First-principles data

crystal & space group & system & experimental value & method & remark & result \\
\hline
CuAlTe2 & Pm & sheet, 3 layers & - & r2SCAN+D3(BJ) & - & energy of cleavage 0.35 J/m² \\
FeCo5Pd & R3m & (11-20) surface, 3.8 Å film & - & DFT (r2SCAN) & - & total magnetic moment per atom 1.86 μB per atom \\
orthorhombic TlPS$_{3}$ & Immm, No. 71 & - & - & hybrid DFT (HSE06) & - & calculated E$_{g}$^dir 2.844 eV \\
ScGe & C2/c & Sn substituting for Ge, 1 in 14 & - & hybrid DFT (HSE06) & - & density of states within about 0.4 eV of the Fermi energy 0.394 states/eV per atom \\
monoclinic RbO$_{2}$ & C2/c, No. 15 & (010) surface, d$_{slab}$ = 9.0 Å & - & DFT (r2SCAN) & - & surface energy per unit area 0.28 J/m² \\
Ba2HfZrF12 & C222 & - & - & vdW-DF-cx & doubtful: it relaxed to a cell whose proportions differ from the given one's by over 8% & calculated VBM–CBM gap 6.18 eV \\
Ti4Ni2O & Fd-3m & Mo substituting for Ti (16-fold site), 1 in 16 & - & DFT (r2SCAN) & - & density of states within about 0.4 eV of the Fermi energy 0.757 states/eV per atom; spin polarisation of the electronic states near the Fermi level 19.11 %; total spin moment per cell 8.203 Bohr magnetons; max. atomic spin moment m$_{s}$ 0.437 Bohr magnetons \\
monoclinic YAgSSe & P2$_{1}$, No. 4 & substitutional As on the Se site (As$_{\mathrm{Se}}$), 1 of 8 replaced & - & vdW-DF2 & doubtful: the moment doesn't fit the electron count, so bands are partly filled on this k-mesh & calculated maximum bandgap in the neighbourhood of the Fermi energy 0.957 eV; calculated energy separation between the highest filled and lowest empty states 0.000 eV \\
tetragonal Zr$_{4}$NiGa & I422, No. 97 & - & - & DFT-PBEsol & - & density of states within about 0.4 eV of the Fermi energy 1.116 states/eV per atom \\
Au5Zn2Al2 & C2/m & (001) surface, 20.7 Å film & - & r2SCAN+SOC & - & density of states within about 0.2 eV of the Fermi energy 0.247 states/eV per atom \\
rhombohedral BaMgAuAg & R3m, No. 160 & (11$\bar{2}$0) surface, d$_{slab}$ = 7.1 Å & - & r2SCAN+SOC & - & workfunction 3.04 eV \\
Cs4Au2AsBi & Amm2 & neutral As vacancy, 32-atom cell, from the pure elements & - & MACE-MPA-0+D3(BJ) (machine-learned potential) & - & formation energy E$_{f}$ 1.81 eV \\
La3Cu4Zn7 & C2/m & neutral Zn-on-Cu antisite (5-fold site), 28-atom cell & - & DFT (r2SCAN) & - & mean radial shift ⟨Δr⟩ of the defect's first neighbours (negative if inward) 0.022 Å; greatest distance moved by any host atom 0.053 Å \\
orthorhombic Nb$_{14}$PtSn & Cmmm, No. 65 & substitutional Zr on the Nb site (Zr$_{\mathrm{Nb}}$) (site 6 of 6), Zr doping level: 7.14% & - & hybrid DFT (HSE06) & - & density of states within about 0.4 eV of the Fermi energy 0.820 states/eV per atom \\
hexagonal Au$_{3}$Cu$_{2}$Zn$_{3}$ & P$\bar{6}$2m, No. 189 & (10$\bar{1}$0) surface, d$_{slab}$ = 12.1 Å & - & r2SCAN+SOC & - & workfunction 4.49 eV \\
SrCo2Ga2 & P4/nmm & (100) surface, 4.2 Å film & - & DFT-PBEsol & - & density of states within about 0.2 eV of the Fermi energy 0.801 states/eV per atom; spin polarisation of the electronic states near the Fermi level -12.24 %; max. atomic spin moment m$_{s}$ 1.316 Bohr magnetons \\
trigonal La$_{3}$GeS$_{2}$ & P$\bar{3}$m1, No. 164 & substitutional Si on the Ge site (Si$_{\mathrm{Ge}}$), 1 of 4 replaced & - & DFT (r2SCAN) & - & density of states within about 0.4 eV of the Fermi energy 0.427 states/eV per atom \\
Zr2TaC2N & P3m1 & (11-20) surface, 9.7 Å film & - & DFT (r2SCAN) & - & density of states within about 0.2 eV of the Fermi energy 0.340 states/eV per atom \\
monoclinic Y$_{6}$CuSe$_{3}$S$_{2}$ & C2/m, No. 12 & (010) surface, d$_{slab}$ = 17.8 Å & - & hybrid DFT (HSE06) & doubtful: it includes the strain energy of another functional's geometry & surface energy per unit area 0.96 J/m² \\
monoclinic FeCoPt$_{2}$Ni$_{3}$ & P2/m, No. 10 & - & - & DFT-PBEsol & - & total magnetic moment per atom 1.01 μB per atom \\
orthorhombic AuCu$_{2}$Zn & Pmm2, No. 25 & (110) surface, d$_{slab}$ = 8.7 Å & - & hybrid DFT (HSE06) & doubtful & density of states within about 0.2 eV of the Fermi energy 0.267 states/eV per atom \\
InAl5P3As3 & P3m1 & - & - & DFT-PBEsol & - & density of states within about 0.4 eV of the Fermi energy 0.257 states/eV per atom \\
tetragonal Ca$_{3}$SnSe$_{4}$ & P4/mmm, No. 123 & (110) surface, d$_{slab}$ = 5.9 Å & - & SCAN+rVV10 & - & calculated VBM–CBM gap 1.90 eV \\
CoPtNi3 & R3m & (11-20) surface, 5.1 Å film & - & HSEsol & - & total magnetic moment per atom 1.08 μB per atom \\
tetragonal NbV$_{4}$Fe$_{5}$ & P4/mmm, No. 123 & - & - & OFR2 & - & calculated VBM–CBM gap 0.00 eV \\
tetragonal LiBaOH & P4/nmm, No. 129 & neutral Ba vacancy defect (Vac$_{\mathrm{Ba}}$), periodic cell with 32 atoms & - & r2SCAN+D3(BJ) & doubtful: the moment doesn't fit the electron count, so bands are partly filled on this k-mesh & total spin moment per cell 1.778 Bohr magnetons; max. atomic spin moment m$_{s}$ 0.226 Bohr magnetons \\
cubic SrPo & Fm$\bar{3}$m, No. 225 & (110) surface, d$_{slab}$ = 11.9 Å & - & rev-vdW-DF2 & - & CBM depth below vacuum 3.27 eV \\
monoclinic SiO$_{2}$ & C2/m, No. 12 & substitutional Mg on the Si site (Mg$_{\mathrm{Si}}$) (site 1 of 2), 1 of 12 replaced & undoped SiO2 (amorphous, fused silica): band gap 8.9 eV & hybrid DFT (HSE06) & - & calculated maximum bandgap in the neighbourhood of the Fermi energy 5.595 eV; total spin moment per cell 2 Bohr magnetons; max. atomic spin moment m$_{s}$ 0.341 Bohr magnetons \\
orthorhombic Cu$_{3}$PS$_{4}$ & Pmn2$_{1}$, No. 31 & substitutional Bi on the P site (Bi$_{\mathrm{P}}$), 1 of 4 replaced & - & DFT (r2SCAN) & - & calculated maximum bandgap in the neighbourhood of the Fermi energy 1.111 eV; calculated energy separation between the highest filled and lowest empty states 0.018 eV \\
hexagonal HfNiGa & P$\bar{6}$2m, No. 189 & (10$\bar{1}$0) surface, d$_{slab}$ = 11.8 Å & - & PET-MAD-S 1.6 (machine-learned potential) & - & surface energy per unit area 2.37 J/m² \\
monoclinic K$_{4}$NaLiP$_{2}$ & C2/m, No. 12 & - & - & DFT (LDA) & doubtful: it includes the strain energy of another functional's geometry & E$_{mix}$ (ref. K$_{2}$NaP and K$_{2}$LiP, both P63/mmc) 5.443 meV/atom \\
AgAu7CuSn2 & Cm & - & - & DFT (r2SCAN) & - & average distance from Au to its 9 nearest neighbors 2.870 Å; average distance from Ag to its 9 nearest neighbors 2.906 Å \\